{"formula": "Sc6Rh5Ge", "sg": "Immm", "case": "(001) surface, 6.8 Å film", "xc": "HSE06", "remark": "doubtful: it includes the strain energy of another functional's geometry", "specific surface energy [J/m²]": 1.63}
{"formula": "InAl8(100) surface", "sg": "I4/mmm, tetragonal", "case": "8.8 Å film", "xc": "HSE06", "remark": "doubtful: it includes the strain energy of another functional's geometry", "specific surface energy [J/m²]": 0.85}
{"formula": "GdCuOSe(100) surface", "sg": "P4/nmm, tetragonal", "case": "5.8 Å film", "xc": "SevenNet-0 (machine-learned potential)", "specific surface energy [J/m²]": 0.82}
{"formula": "HgCd2(001) surface", "sg": "I4/mmm, tetragonal", "case": "17.3 Å film", "xc": "r2SCAN", "specific surface energy [J/m²]": 0.81}
{"formula": "TiNb4C4(001) surface", "sg": "I4/m, tetragonal", "case": "6.7 Å film", "xc": "LDA", "remark": "doubtful: it includes the strain energy of another functional's geometry", "specific surface energy [J/m²]": 2.13}
{"formula": "NiBi3", "sg": "Pnma", "case": "(010) surface, 10.2 Å film", "xc": "PBEsol", "specific surface energy [J/m²]": 0.61}
{"formula": "V5Si3", "sg": "I4/mcm", "case": "(101) surface, 8.4 Å film", "xc": "r2SCAN", "specific surface energy [J/m²]": 2.45}
{"formula": "TiMo3(010) surface", "sg": "Cmmm, orthorhombic", "case": "4.5 Å film", "xc": "EAM (force field)", "specific surface energy [J/m²]": 1.96}